Computed values

HISS predicts that In-for-P substitution near the interface of Al₂O₃ with In-terminated InP(001) (1.1 Å into the InP from interface 2, the lower cation-terminated (001) face of InP against Al2O3, at a site bonded to 4 In) (remark: one site in one model; includes a wider rearrangement of the stack; the same calculation in HSE06 missed its lab check) has a (+4/+2) charge transition level above the VBM of InP of 0.19 eV, a (+2/0) charge transition level above the VBM of InP of 1.10 eV and a (0/-1) charge transition level above the VBM of InP of 1.47 eV.

HSE predicts that the oxygen vacancy near the interface between HfO₂ and In-terminated InP(001) (3.3 Å into the amorphous HfO2 from interface 1, the upper cation-terminated (001) face of InP against HfO2, at a site bonded to 4 Hf) (remark: one site in one model; one charge is only metastable; not converged with the cell's size; a lower structure may be missing; this method missed its lab check) has a (+2/+1) charge transition level above the VBM of InP of 4.69 eV, a conduction band minimum of InP minus the (+2/+1) charge transition level of -3.37 eV, a (+2/+1) charge transition level above the VBM of amorphous HfO₂ of 6.38 eV, a separation between the amorphous HfO₂ conduction-band edge and the +2/+1 trap level, EC − Et of -0.82 eV, a (+2/0) charge transition level above the VBM of InP of 3.33 eV and a conduction band minimum of InP minus the (+2/0) charge transition level of -2.01 eV.